[RPBE] GaZn3Ni5As (R3m) (remark: −0.27 eV and −0.41 eV on other faces): DFT (RPBE) adsorption energy for H* = -0.15 eV